Computed values

With PBE0-D3(BJ)/SMD//B3LYP-D4, we obtain for the aqueous cleavage of the In-P bond of In(OH)2(H2O)-PH2 (a cluster model of InP) by water (helped by NH3) (3 further explicit waters, etchant at 1 mol/L, hydrolysis) (remark: this method missed its lab check; the change with temperature is unreliable; the metal has fewer neighbors than in many solids, so may react far more easily than its film; the metal may hold too few waters; ωB97M-V's barriers on metals are below measured ones) a log10 k (Eyring, per bond, k in s⁻¹, 80 °C, 1 M etchant) of -2.3.
With optB88-vdW//rev-vdW-DF2, we obtain for the reaction SiH2Cl* → SiHCl* + H* on Si-terminated hexagonal MoSi2(10-11) (remark: the same calculation in rev-vdW-DF2 missed its lab check; a pose with a barely broken bond is lower; no saddle, as the path falls straight to the products; the top lies below the separated reactants or products) an E_a along the proposed path (from the adsorbed reactant) of -0.08 eV.
With r2SCAN, we obtain for the As(C)-N(C) complex in C (carbon) (space group Fd-3m, No. 227) (lowest formation energy configuration for each q) a min eig(P_ij), elastic dipole tensor, q = +1, E_F − E_VBM = 0 (positive for expansion) of 24.7 eV, an elastic dipole P_mid (intermediate eigenvalue, positive for outward expansion of the crystal), charge +1, E_F = VBM of 29.8 eV and a most positive principal value of the elastic dipole tensor for charge state +1, Fermi level pinned at the VBM (positive for an expansive defect) of 52.3 eV.
With CCSD(T)//ωB97X-D3(BJ), we obtain for gaseous RhMe (name: methylrhodium) (remark: not checked against measurements; a ground state's spin is unsure; spin-contaminated) a vertical ionization potential of 7.94 eV, an AIE of 7.86 eV, a vertical electron affinity EA_v of 0.94 eV and an adiabatic electron affinity (AEA) of 0.97 eV.
With r2SCAN, we obtain for an O atom (bonded to 4 Zn; to 1 In and 3 Zn without the defect; 2.30 Å from the defect) at interstitial H (charge -1; as a hydroxyl; nearest metals Zn at 2.5 Å, Zn at 2.6 Å, In at 2.7 Å, In at 2.8 Å and Zn at 2.9 Å) in amorphous oxide with a metal composition of In:Ga:Zn = 1:1:4 (remark: such values missed their lab check; a learned potential made the glass; it may ionize in a larger cell; metals trap two of the electrons, and in HSE06 such forms are almost never as stable as charge +1) a ¹⁷O quadrupole coupling constant (C_Q) of 3.32 MHz and an electric-field-gradient (EFG) asymmetry η of 0.68.
With RPBE-D3//r2SCAN+rVV10, we obtain for H2O adsorbed on bare tetragonal SrTiO3(001), SrO-ended (coverage 0.83 per nm², intact) (remark: the real surface's reconstruction is left out; at best metastable, as a reacted form is lower in r2SCAN+rVV10) an adsorption energy E_ads (negative = exothermic) of -0.90 eV.
Calculations on O interstitial in amorphous In-Ga-O (In:Ga = 1:2) with HSE06 (relaxed in HSE06) (remark: a learned potential made the glass; not checked against measurements, and a related check on crystals missed) yield a standard deviation over sites of the effective correlation energy U of 0.46 eV.
Calculations on the gas-phase reaction As(NMe2)3 + H2O → As(NMe2)2(OH) + HNMe2 with transition-state theory on r2SCAN-D4//PBE0-D3(BJ) (remark: not checked against measurements; the barrier from the reactants' complex may be much higher) yield a log10 of the effective first-order rate constant in s⁻¹ for 100 Pa of coreactant at 200 °C of -4.4, a log10 of the effective first-order rate constant in s⁻¹ for 100 Pa of coreactant at 300 °C of -3.2 and a log10 of the effective first-order rate constant in s⁻¹ for 100 Pa of coreactant at 400 °C of -2.4.
With PBEsol, we obtain for the band of the symmetric N-H stretch of hydrogen-bonded NH2 bonded to Hf and Si (one mode per cell) at the reacting site after the step N-H* + Hf(OMe)4 → N-Hf(OMe)3* + MeOH on β-Si₃N₄(0001) with 6.0 NH₂/nm² and 6.0 NH/nm² (computational cell 1.5 nm² in area) (remark: the product may have lower forms) a mean bond length ⟨r⟩ of the stretching bonds of 1.031 angstrom.
Calculations on the Σ51 (117)[1-10] symmetric tilt grain boundary in rock-salt MgO with PBEsol (remark: not checked against measurements) yield a specific grain boundary energy of 1.938 J/m^2.
Calculations on Ge (germanium) (space group Fd-3m, No. 227) (fully relaxed (001)[100] shear deformation) with r2SCAN (remark: on a k-mesh that may miss the band edges) yield a theoretical band gap at 17.5% shear strain of 0.00 eV, a theoretical band gap at 21% shear strain of 0.00 eV, a theoretical band gap at 23.6% shear strain of 0.00 eV, a theoretical band gap at 24.5% shear strain of 0.00 eV, a theoretical band gap at 26.2% shear strain of 0.00 eV and a theoretical band gap at 28% shear strain of 0.00 eV.
Calculations on a surface Co atom (bonded to 9 Co, and to 2 C of the adsorbate; 0.1 Å above the adsorbate-free surface's top heavy atom) beside intact adsorbed hexafluorobutadiene on pristine cobalt (0001) substrate (at a coverage of 1.19/nm²) with r2SCAN on r2SCAN+rVV10 geometries yield a ground-state Bader charge of Co of 0.02 e, a Bader charge of Co with the core hole (hole charge included) of -0.04 e, a Co local magnetic moment (spin part, ground state) of 1.12 μ_B and a Co atomic spin moment (core-hole state) of 0.19 μ_B.